Computed values

Within DFT-HSE06, the N-O pair (N(Si)–O(i)) in elemental silicon-I (N↑ − N↓ equivalent to 0 μB at q = +1 and 1 μB at q = 0) (remark: such energies were too low in their lab check) is found to have an Eem for electron capture at q = +1 (vertical, if radiative) of 0.28 eV, a vertical absorption energy for exciting an electron from the defect at charge 0 to the conduction band of 1.13 eV and a vertical absorption energy for exciting a valence band electron to the defect at charge +1 of 0.86 eV.
Au on the Zr site (Au(Zr)) in baddeleyite (zirconium oxide) (N↑ − N↓ equivalent to 1 μB at q = 0 and 0 μB at q = -1) was studied in HISS (remark: one charge is never the lowest (negative U); the host also self-traps holes; such values missed their lab check), where its vertical PL energy, valence band hole captured by the defect at q = -1 equals 0.20 eV and its vertical absorption energy for exciting a valence band electron to the defect at charge 0 equals 3.24 eV.